Computed values

Ni-doped Σ13 (31-40)[0001] symmetric tilt grain boundary in hcp Ru, preferred segregation site, areal solute density 1/0.83 nm⁻² by DFT-r2SCAN → smallest Ni-Ru spacing around the Ni solute 2.38 angstrom, QTAIM charge of the Ni solute -0.01 e, magnetic moment of the Ni solute (Hirshfeld) 0.00 μ_B, V_Vor(Ni solute) 13.2 Å3